First-principles data

monoclinic HfO2 [P21/c], C on O's site next to Zr on Hf's site, charge +1, spin 1/2, on the O site with 3 Hf at a mean 2.08 Å, about C1 symmetry, nucleus: Zr with 6 O at 2.08 to 2.22 Å and 1 C at 2.14 Å, part of the defect, 2.14 Å from the atom with the most spin by hybrid DFT (HSE06) (remark: the isotropic part is numerically unsure by about 3 MHz; the isotropic part lacks core polarization) → ⁹¹Zr principal hyperfine coupling constant of smallest magnitude -0.88 MHz, zirconium-91 principal hyperfine coupling (intermediate in magnitude) -2.60 MHz, largest-magnitude principal value of the ⁹¹Zr hyperfine tensor -8.56 MHz
A-type La2O3, Sr at the La position adjacent to Y at the La position, 0 charge state, S = 1/2, symmetry close to C1 by r2SCAN on HSE06 geometries (remark: a lower, rearranged state exists) → total lanthanum spin population 0.00 electrons, total oxygen spin population 1.02 electrons, total strontium spin population -0.01 electrons, total yttrium spin population -0.01 electrons